Cu(CF3C(O)CC(CF3)O)(cod) adsorbed on Al/Cu-terminated η2-CuAl(001) (axes b < c < a) (cod: 1,5-cyclooctadiene) was studied in rev-vdW-DF2 (remark: some starts fell apart, so it may be short-lived), where its Cu-O bond length of the adsorbed species equals 1.99 Å, its max. O-C bond length (adsorbate) equals 1.30 Å and its max. C-F bond length (adsorbate) equals 1.37 Å.